Simulation summary

- W2N (space group No. 141): RPBE (remark: not checked against measurements; the lattice has imaginary phonons at 295 K in one or more functionals) ballistic conductance per unit area across the (001) plane 0.775 ×10¹⁵ S/m², ballistic conductance per unit area across the (100) plane 0.903 ×10¹⁵ S/m², ballistic conductance per unit area across the (110) plane 0.896 ×10¹⁵ S/m², ballistic conductance per unit area across the (101) plane 0.898 ×10¹⁵ S/m², ballistic conductance per unit area across the (111) plane 0.899 ×10¹⁵ S/m², mean ballistic G/A, averaged over all planes 0.881 ×10¹⁵ S/m²
- zincblende InP, cobalt incorporated on the indium sublattice, defect density 1e20 cm-3, -1 charge state, 3 unpaired spins, electron-phonon scattering not included: HSE06 (partly with r2SCAN force constants) + T-matrix and Boltzmann transport (remark: the same calculation in r2SCAN missed its lab check on dopants that give free carriers; the defect's scattering is probably a little low; leaves out scattering by the defect's spin or reorientation) phonon thermal conductivity at room temperature with defect-induced force-constant changes but no mass difference 54.7 W/m-K
- amorphous SiO2, reaction Si-O + CH3OH → Si-OCH3 + H-O of one molecule with one Si-O bond, at one 1.63 Å bond picked for a low transition state, with the attacked Si bonded to 4 O, and the leaving O to 2 Si at an angle of 125° to the bond: transition-state theory on r2SCAN+rVV10 (remark: not checked against measurements; a learned potential made the glass; may be several orders of magnitude too high; no tunnelling or back reaction) log10 of the rate constant in s⁻¹ from the pre-reaction complex at 25 °C 6.6, log10 of the reaction rate per bond in s⁻¹ at 25 °C, in equilibrium with the gas at 1 bar 0.3
- diamond cubic Si (space group Fd-3m), interstitial C, neutral: r²SCAN (remark: rough, as its electronic state depends on the k-points; rough, as an atom is too loosely held to be harmonic) spring constant for stretching between carbon and the closest silicon atom 24.1 eV/Å², C–Si stretching force constant for the 2nd nearest Si atom 16.2 eV/Å², C–Si stretching force constant for the 3rd nearest Si atom 15.0 eV/Å²
- gas-phase ion-pair formation e⁻ + (CF3CO)2O → CF3C(O)OCO⁻ (as loosely held pieces) + CF3⁺ + e⁻, parent molecule: trifluoroacetic anhydride: B2GP-PLYP-D3(BJ)//ωB97X-D3(BJ) (remark: not checked against measurements) 0 K thermochemical threshold energy 8.56 eV
- HCOOH adsorption complex on clean Cu(111), molecular adsorbate, areal density 1.14 nm⁻²: r2SCAN+rVV10 shortest O(adsorbate)-Cu(surface) bond length 2.10 angstrom, largest-magnitude change in C-O bond length on adsorption (signed) -0.035 angstrom, largest-magnitude change in O-H bond length on adsorption (signed) 0.028 angstrom, largest-magnitude change in C-H bond length on adsorption (signed) -0.003 angstrom
- amorphous In-Ga-Zn oxide (In:Ga:Zn = 1:2:1), O atom (neighbours Ga at 1.84 Å (which has 4 O), Ga at 1.86 Å (4 O), Zn at 1.89 Å (4 O); 2.48 Å from the defect) at an O vacancy (charge +2; the missing O was bonded to 3 Ga; nearest metals Ga at 2.5 Å, Ga at 2.7 Å, Ga at 3.3 Å, Zn at 3.3 Å and Zn at 3.4 Å): r²SCAN (remark: such values missed their lab check; a learned potential made the glass; includes a lasting rearrangement of the glass) ¹⁷O NMR quadrupolar coupling parameter C_Q 5.58 MHz, quadrupolar asymmetry parameter ηQ 0.30
- polar orthorhombic (Pca2_1) HfO2, Y on 3.12% of cation sites, Sc on 3.12% of cation sites, compensating O vacancies on 1.56% of O sites, no applied stress, one SQS realization with cell contents Hf30YScO63: LDA (remark: not checked against measurements) mean high-frequency relative permittivity 5.10
- the gas-phase dissociative ionization e⁻ + In(OSiH3) → In + SiH3O⁺ (rearranged) + 2 e⁻: ωB97M-V//ωB97X-D3(BJ) (remark: not checked against measurements) 0 K thermochemical threshold energy 10.51 eV
- bare Mo(110) vs. a-SiO2 (4.1 OH/nm²), initial uptake of MoOF4 after the inhibitor aniline (100 Pa; a full layer wherever it stays), precursor supplied at 10 Pa: transition-state theory on r2SCAN+rVV10 (no better than guessing on published processes) (remark: this method missed its lab check on sticking probabilities; first steps on ideal surfaces, not a film's selectivity; one patch of a glass that a learned potential made; the limits are for a further step that takes 1 s or no time; the slab has a lower form; this approach missed its lab check on selectivity) lower limit of log_10[R_uptake(Mo(110))/R_uptake(SiO2)] at 400 °C -4.7, lower limit of log_10[R_uptake(Mo(110))/R_uptake(SiO2)] at 550 °C -3.8, upper end of the range of log10(rate on Mo(110) / rate on SiO2) for uptake at 400 °C 0.5, upper end of the range of log10(rate on Mo(110) / rate on SiO2) for uptake at 550 °C 0.6
- zincblende GaAs, cadmium incorporated on the gallium sublattice, 1×10²⁰ cm⁻³ of defects in the -1 charge state, neglecting phonon-carrier scattering: HSE06 (partly with r2SCAN force constants) + T-matrix and Boltzmann transport (remark: the same calculation in r2SCAN missed its lab check on dopants that give free carriers) lattice thermal conductivity at room temperature with defect scattering from the mass difference only 39.6 W/m-K
- step in which adsorbed CHCHCHCC and adsorbed O react to give adsorbed CCHCHCC and adsorbed OH on Mo(111): rev-vdW-DF2 (remark: not checked against measurements) reaction energy with each species adsorbed separately 0.59 eV